Simulation summary

rhombohedral MoPt₃ intermetallic (space group R3̄m, no. 166); HISS; volume: 15.0 Å³/atom
cubic germanium(IV) fluoride (GeF₄) (space group I4̄3m, no. 217), under 3 GPa; HSE06+D3; onset of strong absorption (10 per μm): 8.351 eV; reflectance at 589 nm: 2.493 %; refractive index at 589 nm: 1.375; extinction coefficient at 589 nm: 0.000; refractive index at 193 nm: 1.454; extinction coefficient at 193 nm: 0.000
AlGaN2 (space group P3m1), -2.4% uniaxial strain along [11-20]; MACE-MPA-0+D3(BJ) (machine-learned potential); energy relative to the unstrained cell: 5.694 meV/atom; uniaxial stress, positive in tension: -7.107 GPa
NbMoAs4 (space group P2/m); r²SCAN; shortest distance from Nb to its first shell of neighbours: 2.638 Å; longest distance from Nb to its first shell of neighbours: 3.376 Å
tetragonal TiNbCd₈ intermetallic (space group P4/m, no. 83); r²SCAN; magnetic moment: 0.45 μB/atom
orthorhombic NbMnFe intermetallic (space group Imma, no. 74), +1% [100] uniaxial strain; r²SCAN; density of states within about 0.2 eV of the Fermi level: 1.211 states/eV per atom; energy relative to the unstrained cell: 1.123 meV/atom; uniaxial stress, positive in tension: 2.883 GPa
rhombohedral strontium niobium oxide Sr₃Nb₂O₈ (space group R3̄m, no. 166); SevenNet-0 (machine-learned potential); formation energy: -2.86 eV/atom
Rb3NbSe2Te2 (space group Fmm2); PBEsol; formation energy: -0.91 eV/atom